* gaseous PCl2(OtBu)⁻, doublet, anion of: (tert-butoxy)dichlorophosphine: ωB97X-D3(BJ) smallest phosphorus–chlorine internuclear separation (central atom to ligand) 2.418 Å, maximum P–Cl distance (central atom to ligand) 2.439 Å, P–O separation 1.609 Å, angle Cl-P-Cl 162 °, Cl–P–O angle 93 °
* Cl⁻ production by DEA to gas-phase MnCl(CO)4 with Mn(CO)4 as the neutral fragment: B2GP-PLYP-D3(BJ)//ωB97X-D3(BJ) (remark: not checked against measurements; a ground state's spin is unsure; spin-contaminated) thermodynamic threshold energy at 0 K 0.43 eV
* monoclinic hafnium oxide in P21/c, ruthenium on the hafnium site, total magnetic moment 0 μB for q = -2 and 1 μB for q = -3: HISS (remark: a lower electronic state was found; one charge is never the lowest (negative U); the carrier changes its orbital on the way; one vibration describes it poorly; such barriers missed their lab check, and real ones can be far lower) ΔE_b for electron capture, q = -2 (classical, from potential energy curves along the configuration coordinate) 1.06 eV
* gas-phase reaction InH2F → InH + HF: ωB97M-V//PBE0-D3(BJ) in PySCF (remark: not checked against measurements) reaction enthalpy at 298 K 79.0 kJ/mol